Fr2AsOCl4F (space group I4mm) was studied in optB86b-vdW (remark: doubtful: it includes the strain energy of another functional's geometry), where its energy of mixing ΔE_mix (reference states: Fr2AsOF5 and Fr2AsOCl5, both in space group I4mm) equals 9.717 meV per atom. Fr2AsOCl3F2 (space group Cm) was studied in optB86b-vdW (remark: doubtful: it includes the strain energy of another functional's geometry), where its energy of mixing ΔE_mix (reference states: Fr2AsOF5 and Fr2AsOCl5, both in space group I4mm) equals 17.09 meV per atom.